[GGA-PBEsol] Hf₃SiO₈ in P2/m: ⟨d⟩ from the Hf site to its 6 NNs = 2.063 angstrom